Relaxed structures from a DFT study of the aqueous equilibrium [Sn(OH)4(H2O)2] + C10H16N2O8 ⇌ [Sn(C10H12N2O8)(H2O)2] + 4 H2O; ligand, in any protonation state: ethylenediaminetetraacetate

They can include metastable forms and fragments. Learned potentials proposed many of the starting structures.

A dissolved species (10 C, 14 H, 2 N, 9 O and 1 Sn atoms, singlet), relaxed in B3LYP-D4 in a continuum of water:
36
pbc="F F F"
Sn 0.702 0.924 0.315
O -0.5 2.642 0.71
C -1.795 2.579 0.695
O -2.52 3.522 1.001
C -2.393 1.231 0.322
N -1.46 0.425 -0.493
C -1.456 0.859 -1.916
C -0.101 1.25 -2.502
O -0.019 1.488 -3.701
O 0.927 1.339 -1.701
C -1.715 -1.032 -0.339
C -0.489 -1.833 -0.725
N 0.683 -1.428 0.095
C 1.957 -1.782 -0.563
C 3.092 -0.877 -0.11
O 2.744 0.296 0.321
O 4.261 -1.244 -0.197
C 0.619 -1.953 1.486
C 0.354 -0.927 2.586
O 0.367 0.341 2.277
O 0.159 -1.321 3.729
H -2.585 0.704 1.268
H -3.354 1.372 -0.193
H -1.876 0.069 -2.554
H -2.1 1.743 -2.032
H -1.985 -1.216 0.709
H -2.569 -1.333 -0.964
H -0.234 -1.668 -1.78
H -0.689 -2.906 -0.593
H 1.851 -1.631 -1.647
H 2.218 -2.835 -0.387
H -0.156 -2.728 1.563
H 1.576 -2.429 1.743
O 2.012 2.641 0.874
H 2.872 2.402 1.261
H 1.602 3.317 1.441

A dissolved species (10 C, 16 H, 2 N, 10 O and 1 Sn atoms, singlet), relaxed in B3LYP-D4 in a continuum of water:
39
pbc="F F F"
Sn 0.622 0.803 0.382
O -0.608 2.477 0.808
C -1.904 2.399 0.786
O -2.632 3.312 1.169
C -2.505 1.09 0.291
N -1.554 0.344 -0.549
C -1.52 0.876 -1.929
C -0.132 0.886 -2.552
O -0.008 0.965 -3.774
O 0.877 0.854 -1.741
C -1.794 -1.12 -0.522
C -0.548 -1.896 -0.918
N 0.599 -1.57 -0.036
C 1.898 -1.869 -0.663
C 3.002 -0.979 -0.108
O 2.634 0.14 0.438
O 4.18 -1.313 -0.212
C 0.482 -2.213 1.291
C -0.231 -1.358 2.33
O -0.278 -0.083 2.11
O -0.693 -1.882 3.342
H -2.746 0.495 1.182
H -3.443 1.297 -0.244
H -2.206 0.315 -2.581
H -1.852 1.925 -1.926
H -2.125 -1.395 0.486
H -2.61 -1.379 -1.213
H -0.26 -1.676 -1.952
H -0.768 -2.973 -0.864
H 1.836 -1.664 -1.74
H 2.177 -2.925 -0.533
H -0.027 -3.185 1.211
H 1.487 -2.399 1.698
O 1.89 2.712 -0.154
O 1.582 1.774 2.306
H 1.405 3.522 0.081
H 2.002 2.747 -1.12
H 1.226 1.32 3.089
H 2.542 1.625 2.331

A dissolved species (10 C, 14 H, 2 N, 9 O and 1 Sn atoms, singlet), relaxed in B3LYP-D4 in a continuum of water:
36
pbc="F F F"
Sn -0.384 -1.022 -0.497
O -2.177 -0.079 -0.925
C -2.717 0.72 -0.046
O -3.785 1.287 -0.246
C -2.002 0.941 1.285
N -0.651 0.331 1.418
C -0.578 -0.586 2.575
C -1.21 -1.934 2.263
O -1.621 -2.658 3.167
O -1.237 -2.272 1.012
C 0.434 1.347 1.454
C 0.681 1.914 0.071
N 1.027 0.829 -0.885
C 2.412 0.317 -0.694
C 2.54 -1.092 -0.121
O 1.462 -1.813 0.023
O 3.653 -1.514 0.171
C 0.785 1.24 -2.284
C 0.506 0.043 -3.181
O 0.024 -1.007 -2.592
O 0.693 0.112 -4.393
H -2.668 0.537 2.061
H -1.943 2.027 1.447
H -1.046 -0.144 3.465
H 0.48 -0.785 2.805
H 1.338 0.859 1.842
H 0.167 2.159 2.147
H 1.495 2.653 0.112
H -0.215 2.421 -0.308
H 2.933 0.299 -1.661
H 2.976 0.993 -0.036
H 1.628 1.823 -2.681
H -0.116 1.87 -2.318
O -1.103 -2.926 -1.415
H -0.636 -3.205 -2.222
H -1.146 -3.687 -0.812

A dissolved species with 12 outer waters (10 C, 38 H, 2 N, 21 O and 1 Sn atoms, singlet), relaxed in B3LYP-D4 in a continuum of water:
72
pbc="F F F"
Sn -0.855 0.603 0.436
O 0.261 1.308 -1.264
C 0.783 2.478 -1.309
O 1.365 2.916 -2.314
C 0.615 3.341 -0.075
N 0.418 2.51 1.13
C 1.707 1.963 1.628
C 1.776 0.451 1.805
O 0.788 -0.276 1.37
O 2.773 -0.034 2.332
C -0.328 3.253 2.179
C -0.958 2.296 3.169
N -1.863 1.343 2.479
C -2.091 0.134 3.295
C -2.467 -1.049 2.422
O -2.074 -0.994 1.198
O -3.084 -2.011 2.892
C -3.146 1.971 2.066
C -3.31 2.243 0.575
O -4.267 2.919 0.199
O -2.454 1.733 -0.257
H -0.284 3.952 -0.241
H 1.473 4.019 0.041
H 1.968 2.42 2.592
H 2.513 2.217 0.925
H 0.35 3.939 2.707
H -1.094 3.861 1.681
H -1.516 2.864 3.928
H -0.187 1.712 3.688
H -2.862 0.305 4.06
H -1.155 -0.134 3.805
H -3.294 2.922 2.598
H -3.984 1.315 2.343
O -1.044 -0.855 -1.093
H -0.351 -0.926 -1.833
H -1.248 -1.802 -0.808
O -3.563 -3.938 0.923
H -3.404 -3.293 1.654
H -3.586 -4.807 1.352
O 0.638 -1.336 -2.999
H 1.391 -1.78 -2.537
H 1.008 -0.546 -3.464
O 1.533 0.93 -4.266
H 1.506 1.659 -3.602
H 2.452 0.901 -4.572
O 4.926 -2.338 -0.5
H 4.535 -2.42 0.407
H 5.216 -1.415 -0.566
O 0.989 -3.038 0.779
H 0.128 -3.274 0.357
H 0.884 -2.104 1.051
O -1.349 -3.395 -0.58
H -2.185 -3.699 -0.149
H -1.287 -3.741 -1.503
O 2.543 5.439 -2.387
H 3.491 5.282 -2.265
H 2.136 4.545 -2.332
O 1.683 -5.153 -2.805
H 2.064 -4.343 -2.381
H 2.207 -5.288 -3.609
O -4.341 3.541 -2.536
H -4.309 3.325 -1.577
H -4.494 4.497 -2.565
O 2.418 -2.829 -1.566
H 3.346 -2.618 -1.311
H 1.933 -2.899 -0.705
O -0.754 -3.875 -3.215
H 0.066 -4.419 -3.142
H -0.41 -2.966 -3.318
O 3.612 -2.66 1.9
H 2.806 -3.1 1.571
H 3.3 -1.752 2.111

A dissolved species with 12 outer waters (10 C, 40 H, 2 N, 22 O and 1 Sn atoms, singlet), relaxed in B3LYP-D4 in a continuum of water:
75
pbc="F F F"
Sn 0.242 -0.262 0.078
O -0.954 1.264 0.954
C -2.237 1.212 0.99
O -2.916 1.972 1.696
C -2.924 0.14 0.163
N -2.022 -0.425 -0.853
C -2.003 0.404 -2.072
C -0.657 0.381 -2.771
O -0.586 0.652 -3.982
O 0.371 0.114 -2.058
C -2.322 -1.847 -1.149
C -1.126 -2.582 -1.734
N 0.065 -2.514 -0.853
C 1.318 -2.761 -1.584
C 2.487 -2.03 -0.944
O 2.209 -1.014 -0.206
O 3.649 -2.395 -1.159
C -0.059 -3.411 0.313
C -0.791 -2.769 1.48
O -0.792 -1.488 1.538
O -1.322 -3.488 2.339
H -3.229 -0.649 0.864
H -3.836 0.558 -0.289
H -2.793 0.099 -2.773
H -2.179 1.456 -1.804
H -2.661 -2.326 -0.224
H -3.155 -1.911 -1.867
H -0.853 -2.17 -2.712
H -1.41 -3.634 -1.896
H 1.227 -2.372 -2.608
H 1.546 -3.835 -1.65
H -0.556 -4.352 0.037
H 0.944 -3.658 0.692
O 1.463 1.616 -0.151
O 1.311 -0.027 2.04
H 1.083 2.437 0.271
H 1.704 1.881 -1.08
H 0.817 0.444 2.775
H 2.212 0.401 1.961
O -1.021 3.61 3.017
H -0.532 2.892 3.474
H -1.764 3.127 2.589
O -3.074 -2.134 3.964
H -3.109 -2.604 4.811
H -2.408 -2.626 3.422
O 0.085 1.219 4.028
H -0.84 0.875 4.185
H 0.552 1.13 4.872
O -2.823 1.127 -5.561
H -2.046 0.939 -4.986
H -2.806 0.426 -6.23
O 2.117 2.628 -2.535
H 2.903 3.195 -2.526
H 2.182 2.073 -3.354
O 2.032 1 -4.705
H 1.071 0.823 -4.551
H 2.075 1.455 -5.559
O 5.278 -0.893 0.581
H 6.064 -0.589 0.102
H 4.757 -1.409 -0.078
O -2.482 0.512 4.296
H -2.69 -0.445 4.152
H -2.852 0.98 3.526
O -0.377 3.865 -1.891
H -0.194 3.951 -0.934
H 0.444 3.459 -2.237
O 0.523 3.924 0.815
H 1.197 4.596 0.992
H -0.03 3.861 1.642
O 3.683 1.134 1.594
H 3.224 1.509 0.819
H 4.267 0.429 1.222
O 2.152 -2.515 3.089
H 1.378 -2.954 3.47
H 1.8 -1.68 2.713
